LDA run on C3Mg2 (Pnnm), rhenium-for-magnesium substitution (Re_Mg), 6.25% Re doping (remark: doubtful) finished: total spin moment m_s of the cell = 0.098 μ_B, maximum site-projected spin moment = 0.044 μ_B
LDA run on CuKS (Pnma), iodine-for-sulfur substitution (I_S), 1 of 8 replaced (remark: doubtful: the moment doesn't fit the electron count, so bands are partly filled on this k-mesh) finished: total spin moment m_s of the cell = 0.779 μ_B, maximum site-projected spin moment = 0.082 μ_B
LDA run on chalcopyrite AlCuSe2, carbon-for-selenium substitution (C_Se), 3.12% C doping (remark: doubtful) finished: total spin moment m_s of the cell = 0.000 μ_B
r2SCAN+D3(BJ) run on CaCl3K (Cmcm), sodium-for-calcium substitution (Na_Ca), 1 of 6 replaced finished: total spin moment m_s of the cell = 0.999 μ_B, maximum site-projected spin moment = 0.159 μ_B